Calculated properties

[r²SCAN+D3(BJ)] NpOI [P4/nmm], sheet, 1 layer: net magnetic moment μ = 1.33 μ_B/atom
[r2SCAN meta-GGA] CoPtNi₂Si₅ [No. 156], (112̄0) surface, 3.7 Å thick: net magnetic moment μ = 0.19 μ_B/atom
[r2SCAN meta-GGA] CoCu₂Al₃ [No. 156], (112̄0) surface, 6.8 Å thick: net magnetic moment μ = 0.24 μ_B/atom
[HISS] IrCo₂NiGa₄ [No. 166], (112̄0) surface, 10.3 Å thick: net magnetic moment μ = 0.41 μ_B/atom
[HSEsol] Hf₂VS₄Se₂ [No. 12]: net magnetic moment μ = 0.11 μ_B/atom
[r2SCAN meta-GGA] Fe₄PtNi [No. 47], (110) surface, 6.2 Å thick (remark: doubtful): net magnetic moment μ = 2.23 μ_B/atom
[DFT (PBEsol)] RhCo [I41/amd], (110) surface, 9.0 Å film: net magnetic moment μ = 1.07 μ_B/atom
[DFT-LDA] Co₅Al₃ [No. 65]: net magnetic moment μ = 0.43 μ_B/atom
[HSEsol] SrTiNiAs₂ [No. 119], (100) surface, 5.9 Å thick: net magnetic moment μ = 0.25 μ_B/atom
[r2SCAN meta-GGA] ZrRuFeSn [No. 216], (110) surface, 8.9 Å thick: net magnetic moment μ = 0.56 μ_B/atom
[r2SCAN meta-GGA] KRuPb₂O₆ [No. 14], (010) surface, 9.4 Å thick: net magnetic moment μ = 0.17 μ_B/atom
[DFT (PBEsol)] Pt3Ni [R-3m]: net magnetic moment μ = 0.31 μ_B/atom
[TM] MoCoNi [No. 156], (112̄0) surface, 6.5 Å thick: net magnetic moment μ = 0.53 μ_B/atom
[r²SCAN+D3(BJ)] PuI₃ (plutonium triiodide) [No. 63]: net magnetic moment μ = 1.25 μ_B/atom
[HSE12s] KRhF₆ [No. 148], (112̄0) surface, 3.7 Å thick: net magnetic moment μ = 0.25 μ_B/atom
[HSE06 hybrid DFT] CaMn₂Bi₂ [No. 11], (010) surface, 8.1 Å thick (remark: not the ground state): net magnetic moment μ = 1.79 μ_B/atom